{"formula": "Ca2NH", "sg": "Fd-3m", "case": "(110) surface, 8.8 Å film", "xc": "r²SCAN+D3(BJ)", "electron affinity (EA) [eV]": 1.2}
{"formula": "V2TiMoS8", "sg": "Pmm2", "case": "neutral Mo-on-V antisite (site 1 of 2), 24-atom cell", "xc": "SCAN+rVV10", "average DOS within approximately ±0.4 eV of the Fermi level [states/eV per atom]": 0.330, "spin polarisation of the electronic states near the Fermi level [%]": -4.07, "total magnetic moment per cell [μB]": 4.247, "max. atomic spin moment ms [μB]": 1.030}
{"formula": "CuPN2", "sg": "I-42d", "case": "Re substituting for P, 1 in 10", "xc": "MACE-MPA-0 (machine-learned potential)", "substitution energy E_sub [eV]": 2.4}
{"formula": "InB₄Sb₅", "sg": "Imm2", "case": "(100) facet, 3.7 Å thin film", "xc": "PBEsol", "surface energy [J m⁻²]": 0.7}
{"formula": "WNb₁₁", "sg": "Immm", "case": "(001) facet, 4.9 Å thin film", "xc": "r2SCAN", "average nearest-neighbor distance [angstrom]": 2.702, "slab thickness between the outermost nuclei [angstrom]": 2.891, "closest atom–atom distance [angstrom]": 2.674}
{"formula": "CuYSi", "sg": "P6̄m2", "case": "(112̄0) facet, 16.3 Å thin film", "xc": "PBEsol", "average DOS within approximately ±0.2 eV of the Fermi level [states/eV per atom]": 0.622}
{"formula": "Pt₂B", "sg": "P6₃/mmc", "case": "Sc replacing Pt (Sc(Pt)), 1 in every 16 substituted", "xc": "r2SCAN", "substitution energy E_sub [eV]": -2.6}
{"formula": "SnAuHf₄N₂", "sg": "P6̄m2", "case": "(112̄0) facet, 6.5 Å thin film", "xc": "PBEsol", "surface energy [J m⁻²]": 1.9}